Computed values

Crystal  Space group  System  experimental value  Theory  Remark  Magnetic moment [μB per atom]
CrWN2  R-3m  -  -  HSE06 hybrid DFT  not the ground state  0.74
Fe2Rh8As3P2  #166  -  -  DFT (PBE)  -  0.18
Mn2AsBr  #156  -  -  DFT-LDA  doubtful: it relaxed to a cell whose proportions differ from the given one's by over 8%  0.10
A-type Gd2O3  -  ε_[0001] = +0.8%, uniaxial  -  r2SCAN meta-GGA  -  2.80
LiMnVF6  #150  -  -  r2SCAN meta-GGA  -  0.33
RbLaMnO3  Imm2  at 2 GPa  -  DFT (PBEsol)  -  0.51
tetragonal perovskite SrRuO3  #140  -  SrRuO3 (orthorhombic perovskite, Pnma): saturation moment per atom 0.28 μB  SCAN  -  0.40
ordered TiCl1.5I1.5  #38  ε_[100] = +0.5%, uniaxial  -  PBE+D3(BJ)  -  0.04
Sr2Cu2CrO5  #71  -  -  r2SCAN meta-GGA  -  0.00
Sr2Co2SnO7  P-421m  -  -  PBE+U  -  0.00
Mo6Co7  #166  -  -  DFT (PBE)  -  0.14
alpha-MnSO4  -  -  -  DFT (PBE)  -  0.83
FeCoB2  #26  ε_[001] = +0.8%, uniaxial  -  DFT (PBE)  -  0.28
VSnS2Se2  P3m1  -0.8% biaxial strain in the (0001) plane  -  rev-vdW-DF2  -  0.17
Na3Li2CoF8  #166  -  -  PBE+U  -  0.29
MnS  #194  at 2 GPa  -  DFT (PBE)  -  1.02